r²SCAN+SOC gives the (10-10) surface of Zr6CN2 (space group P-31m) (19.6 Å film) a density of electronic states g(E) within roughly 0.2 eV on either side of the Fermi level of 0.888 states/eV per atom.

DFT (PBEsol) predicts that Pd₃AuSn₆(112̄0) surface (space group R3̄m) (8.8 Å thick film) (remark: doubtful) has a density of electronic states g(E) within roughly 0.2 eV on either side of the Fermi level of 0.449 states/eV per atom.

rVV10 predicts that a film, in (001) orientation, of CaRhSn₂ (thickness: approx. 15 Å) (remark: doubtful) has a density of electronic states g(E) within roughly 0.2 eV on either side of the Fermi level of 0.454 states/eV per atom.

DFT-LDA gives Ca₅Pd₂(001) surface (space group C2/c) (7.6 Å thick film) a density of electronic states g(E) within roughly 0.2 eV on either side of the Fermi level of 0.613 states/eV per atom.